Simulation summary

Crystal; Case; Theory; Remark; Barrier for reaching the tetragonal structure [meV per formula unit]
polar o-Hf0.5Zr0.5O2 with 12.5% of the cations replaced by Y and 3.12% of the O sites left vacant as compensation; Hf14Zr14Y4O62 SQS (one configuration), (001) film strained biaxially by -2%, collective polarization reversal, o-t-o path; HSE06 on r²SCAN+rVV10 geometries; "not checked against measurements; the reversed state isn't stable"; 14.4